First-principles data

wurtzite SiC, starting from the wurtzite structure | GW (G0W0@PBE) | calculated smallest direct gap: 4.978 eV; vs lab value: SiC (cubic, F-43m): smallest direct gap = 6.0 eV (300 K)
CaLiSb (P4/nmm), +3% biaxial strain in (001), no Poisson relaxation | GW (G0W0@PBE) | calculated smallest direct gap: 1.871 eV